First-principles data

Crystal	Symmetry	System	Method	Lowest optical phonon at the zone centre (negative if imaginary) [cm⁻¹]
As₂S₃	No. 62	on the lattice of Sb2S3	r²SCAN+D3(BJ)	-101.9